Computed values

compound; symmetry; case; theory; result
C2 N2 V1 W3; P3m1; -; PBEsol+DMFT; "maximum long-time d-shell magnetic moment in the paramagnetic phase 0.074 μ_B; maximum instantaneous local moment of a d shell 1.738 μ_B; quasi-particle mass in units of the bare band mass 1.055"
V2CrSi6; C222; -; PBEsol+DMFT; "maximum long-time d-shell magnetic moment in the paramagnetic phase 0.281 μ_B; maximum instantaneous local moment of a d shell 1.884 μ_B; quasi-particle mass in units of the bare band mass 1.237"
Co3Ru2Cu2; C2/m; -; PBEsol+DMFT; "maximum long-time d-shell magnetic moment in the paramagnetic phase 0.604 μ_B; maximum instantaneous local moment of a d shell 1.576 μ_B; quasi-particle mass in units of the bare band mass 1.776"
Bi2 Mn1 Sr1; I-4m2; at p = 1.5 GPa; PBEsol+DMFT; "maximum long-time d-shell magnetic moment in the paramagnetic phase 4.629 μ_B; maximum instantaneous local moment of a d shell 4.673 μ_B"